DFT results

According to DFT (r2SCAN), hexagonal FeN2W in P6_3/mmc has a volume of 9.8 Å³ per atom.